Within PBEsol, Ni$_{7}$Fe (Cmmm, orthorhombic) (-1.2% uniaxial deformation along [001]) is found to have a lattice constant a of 4.911 Å, a lattice constant b of 6.989 Å, a lattice constant c of 4.856 Å, a density of 9.298 g/cm³, a mean distance to the nearest neighbour of 2.424 Å and a shortest distance from Fe to its first shell of neighbours of 2.428 Å. GaNiSr$_{2}$O$_{5}$ (Ima2, orthorhombic) was studied in PBE+U, where its lattice constant a equals 15.78 Å, its lattice constant b equals 5.822 Å and its lattice constant c equals 5.398 Å. Within PET-OMAD-S (machine-learned potential), NbTaO$_{5}$ (Pm, monoclinic) (ε$_{biax}$ = -1.2% in the (001) plane) (remark: without LO-TO splitting) is found to have a highest zone-center phonon frequency of 813 cm-1. CdZnTe2 (P-4m2) was studied in LDA (VWN), where its computed smallest direct gap equals 0.480 eV. Within r2SCAN, CuNiIr$_{2}$ (P$\bar{6}$m2, hexagonal) (in the unit cell of Co$_{2}$NiCu) is found to have a density of states within about 0.2 eV of the Fermi level of 1.148 states/eV per atom and a mean Fermi velocity of 2.887 10⁵ m/s. Ga$_{2}$InAl$_{5}$Sb$_{2}$As$_{6}$ (Pm, monoclinic) (-1% uniaxial deformation along [010]) was studied in HSEsol, where its computed smallest direct gap equals 1.345 eV. Within PBEsol, CoRh (P$\bar{6}$m2, hexagonal) (+3% biaxial strain in (0001), no Poisson relaxation) is found to have a net magnetic moment of 1.26 μB/atom. Within PBEsol, Sc2GaN3 (P-3m1) (on the lattice of Sc2InN3) is found to have a computed smallest direct gap of 1.942 eV. TaNbN2 (P4/mmm) was studied in PET-OMat-S (machine-learned potential), where its lowest optical phonon at the zone centre (negative if imaginary) equals -288.0 cm⁻¹. NbAlTe$_{4}$ (I222, orthorhombic) (under +2.25% shear between [010] and [001]) was studied in B3PW91, where its computed band gap equals 1.42 eV. BeCd2PbSe4 (Pmm2) was studied in PET-OMat-S (machine-learned potential) (remark: without LO-TO splitting), where its highest zone-center phonon frequency equals 510 cm-1. Al$_{3}$GaZn$_{6}$O$_{12}$ (Cm, monoclinic) (+2% biaxial strain in (001), no Poisson relaxation) was studied in PBEsol, where its mean electron effective mass equals 0.23 m_e. WTaC$_{2}$ (P4/mmm, tetragonal) (+1.5% biaxial strain in (001), no Poisson relaxation) was studied in PBEsol (remark: doubtful), where its energy relative to the unstrained cell equals 13.81 meV/atom. Within PBE, an ultrathin sheet of Hf$_{3}$Se$_{5}$S (in-plane strain: +0.8%, biaxial) is found to have a hole mass (harmonic mean over directions) of 0.200 m_e, an energy relative to the unstrained cell of 0.885 meV/atom and a mean in-plane stress, positive in tension of 0.653 N/m. ZrCe$_{3}$O$_{8}$ (P4/mmm, tetragonal) was studied in PBEsol, where its lattice constant a equals 3.753 Å, its lattice constant c equals 10.66 Å, its density equals 7.069 g/cm³ and its mean distance to the nearest neighbour equals 2.289 Å. Within PBE, Hg$_{4}$Te$_{3}$Se (P$\bar{4}$3m, cubic) (in the unit cell of Cd$_{4}$Te$_{3}$Se) is found to have a lowest optical phonon at the zone centre (negative if imaginary) of 11.07 cm⁻¹. AgNaO (I4/mmm, tetragonal) (starting from the I4/mmm structure) was studied in LDA, where its computed smallest direct gap equals 1.434 eV. Ga$_{4}$PAs$_{2}$Sb (Pmm2, orthorhombic) was studied in GW (G0W0 from PBE), where its computed smallest direct gap equals 0.994 eV. Within r2SCAN, Ir$_{3}$LaGeSi (P6$_{3}$/mmc, hexagonal) is found to have a density of states within about 0.4 eV of the Fermi level of 0.274 states/eV per atom. Within PET-MAD-S 1.6 (machine-learned potential), BaSb$_{2}$ (P6/mmm, hexagonal) is found to have an elastic constant C44 of 9.71 GPa, a Poisson's ratio (Hill average) of 0.349, a longitudinal speed of sound in a polycrystal of 2.978 km/s, a transverse speed of sound in a polycrystal of 1.435 km/s and an elastic Debye temperature of 144.5 K. SnRuSr$_{2}$O$_{6}$ (P4/mmm, tetragonal) was studied in PBEsol, where its formation energy equals -2.07 eV/atom. Within LDA, AlGaMgSe$_{4}$ (I$\bar{4}$, tetragonal) (at p = 1 GPa) is found to have a volume of 23.7 Å³/atom. In the lab, NaS (P63/mmc) shows a = 4.494, c = 10.228 Å (β, Li2O2 type, X-ray diffraction) and a density of 2.05 g/cm³ (β, Li2O2 type). beta-disodium disulfide (P6$_{3}$/mmc, hexagonal) was studied in r2SCAN, where its lattice constant a equals 4.443 Å, its lattice constant c equals 10.18 Å, its density equals 2.101 g/cm³, its mean distance to the nearest neighbour equals 2.510 Å, its shortest distance from S to its first shell of neighbours equals 2.152 Å and its longest distance from S to its first shell of neighbours equals 2.152 Å. LiSbSe2 (I41/amd) (-1.5% biaxial strain in the (100) plane) was studied in r2SCAN, where its energy relative to the unstrained cell equals 4.063 meV/atom and its mean in-plane stress, positive in tension equals -1.960 GPa.